{"compound": "ordered Mg0.2Hg0.8Te", "space_group": "I-4", "method": "the study of doping limits (r2SCAN+rVV10, against HSE06's band edges)", "p-type pinning energy relative to the VBM [eV]": -0.07, "depth of the n-type pinning level below the bottom of the conduction band [eV]": -0.28}
{"compound": "BeCdGe2P4", "space_group": "I-42m", "method": "the study of doping limits (r2SCAN, against HSE06's band edges)", "p-type pinning energy relative to the VBM [eV]": 0.28, "depth of the n-type pinning level below the bottom of the conduction band [eV]": -0.46}
{"compound": "Sb2Se2S", "space_group": "Pnma", "method": "the study of doping limits (r2SCAN+rVV10, against HSE06's band edges)", "p-type pinning energy relative to the VBM [eV]": 0.19, "depth of the n-type pinning level below the bottom of the conduction band [eV]": 0.34, "minimum of the electron and hole doping limits [eV]": 0.19}
{"compound": "Sc2Ti2O7", "space_group": "C2/m", "method": "the study of doping limits (r2SCAN, against HSE06's band edges)", "p-type pinning energy relative to the VBM [eV]": 2.16}
{"compound": "BiSb3S6", "space_group": "P21/m", "method": "the study of doping limits (r2SCAN+rVV10, against HSE06's band edges)", "p-type pinning energy relative to the VBM [eV]": 0.37, "depth of the n-type pinning level below the bottom of the conduction band [eV]": 0.43, "larger of the n-type and p-type doping limits [eV]": 0.43}
{"compound": "AgCuCdSiTe4", "space_group": "I-4", "method": "the study of doping limits (r2SCAN, against HSE06's band edges)", "p-type pinning energy relative to the VBM [eV]": -0.01, "depth of the n-type pinning level below the bottom of the conduction band [eV]": 0.981}
{"compound": "Mg2CdS3", "space_group": "Cmc2_1", "method": "the study of doping limits (r2SCAN, against HSE06's band edges)", "p-type pinning energy relative to the VBM [eV]": 0.32, "depth of the n-type pinning level below the bottom of the conduction band [eV]": -0.17}
{"compound": "ordered Mg0.8Cd0.2Se", "space_group": "Cmc2_1", "method": "the study of doping limits (r2SCAN+rVV10, against HSE06's band edges)", "p-type pinning energy relative to the VBM [eV]": 0.23, "depth of the n-type pinning level below the bottom of the conduction band [eV]": -0.11, "minimum of the electron and hole doping limits [eV]": -0.11}
{"compound": "Ba2PrTaO6", "space_group": "R-3", "method": "the study of doping limits (r2SCAN, against HSE06's band edges)", "p-type pinning energy relative to the VBM [eV]": 1.22, "depth of the n-type pinning level below the bottom of the conduction band [eV]": 0.16}
{"compound": "ScNbO4", "space_group": "C2/c", "method": "the study of doping limits (r2SCAN, against HSE06's band edges)", "p-type pinning energy relative to the VBM [eV]": 1.81}
{"compound": "low-temperature monoclinic BaBiO3", "space_group": "P2_1/c", "method": "the study of doping limits (r2SCAN, against HSE06's band edges)", "p-type pinning energy relative to the VBM [eV]": 0.14}
{"compound": "Sc2Te3", "space_group": "Fddd", "method": "the study of doping limits (r2SCAN, against HSE06's band edges)", "p-type pinning energy relative to the VBM [eV]": -0.29, "depth of the n-type pinning level below the bottom of the conduction band [eV]": -0.59}
{"compound": "Be2TeSe", "space_group": "P-4m2", "method": "the study of doping limits (r2SCAN+rVV10, against HSE06's band edges)", "p-type pinning energy relative to the VBM [eV]": -0.79, "depth of the n-type pinning level below the bottom of the conduction band [eV]": 0.34, "larger of the n-type and p-type doping limits [eV]": 0.34}
{"compound": "ordered Hf0.5Zr0.5O2", "space_group": "P2_12_12", "method": "the study of doping limits (r2SCAN, against HSE06's band edges)", "p-type pinning energy relative to the VBM [eV]": 1.24}
{"compound": "BaHgSnS4", "space_group": "Ama2", "method": "the study of doping limits (r2SCAN+rVV10, against HSE06's band edges)", "p-type pinning energy relative to the VBM [eV]": 0.94}
{"compound": "BaAg2SnS4", "space_group": "P3121", "method": "the study of doping limits (r2SCAN, against HSE06's band edges)", "p-type pinning energy relative to the VBM [eV]": -0.31}
{"compound": "MgZrO3", "space_group": "R-3", "method": "the study of doping limits (r2SCAN, against HSE06's band edges)", "p-type pinning energy relative to the VBM [eV]": 2.26, "depth of the n-type pinning level below the bottom of the conduction band [eV]": 0.90}
{"compound": "La2W3O12", "space_group": "C2/c", "method": "the study of doping limits (r2SCAN, against HSE06's band edges)", "p-type pinning energy relative to the VBM [eV]": 2.30}
{"compound": "rhombohedral PbNb2O6", "space_group": "R3m", "method": "the study of doping limits (r2SCAN, against HSE06's band edges)", "p-type pinning energy relative to the VBM [eV]": 1.81}
{"compound": "MgGa2SiN4", "space_group": "Pmn21", "method": "the study of doping limits (r2SCAN, against HSE06's band edges)", "p-type pinning energy relative to the VBM [eV]": 1.65, "depth of the n-type pinning level below the bottom of the conduction band [eV]": 0.65, "larger of the n-type and p-type doping limits [eV]": 1.65}
{"compound": "Al4SiC4", "space_group": "Pnma", "method": "the study of doping limits (r2SCAN, against HSE06's band edges)", "p-type pinning energy relative to the VBM [eV]": 1.14, "depth of the n-type pinning level below the bottom of the conduction band [eV]": 0.49, "larger of the n-type and p-type doping limits [eV]": 1.14}
{"compound": "Li2SnSeS2", "space_group": "Cmc2_1", "method": "the study of doping limits (r2SCAN, against HSE06's band edges)", "p-type pinning energy relative to the VBM [eV]": 0.91}
{"compound": "kesterite Cu2ZnSnSe4", "space_group": "I-4", "method": "the study of doping limits (r2SCAN+rVV10, against HSE06's band edges)", "p-type pinning energy relative to the VBM [eV]": 0.06, "depth of the n-type pinning level below the bottom of the conduction band [eV]": 0.24, "minimum of the electron and hole doping limits [eV]": 0.06}
{"compound": "Ga4GeSb2Te", "space_group": "I-4", "method": "the study of doping limits (r2SCAN+rVV10, against HSE06's band edges)", "p-type pinning energy relative to the VBM [eV]": -0.02, "depth of the n-type pinning level below the bottom of the conduction band [eV]": 0.633}